Ta<sub>3</sub>WMo<sub>2</sub> in No. 65, (100) face, 6.9 Å film by HSEsol+SOC → vacuum work function 5.0 eV
Ti<sub>4</sub>Fe<sub>5</sub>Al in No. 123, (110) face, 8.2 Å film by DFT-r2SCAN (remark: doubtful) → vacuum work function 4.5 eV
TiZn in No. 123, (101) face, 13.5 Å film by DFT-PBEsol → vacuum work function 4.4 eV
Rh<sub>5</sub>Sn in No. 65, (010) face, 17.4 Å film by DFT-PBEsol → vacuum work function 5.0 eV